Simulation summary

gaseous GeCl2(NCMe), NCMe: acetonitrile / PBE0-D3(BJ) / distance from the central Ge to the ligand Cl atom 2.230 Å / distance from the central Ge to the ligand N atom 2.286 Å / IAO atomic charge at the Ge center 0.57 e / Bader charge of the central Ge atom 1.17 e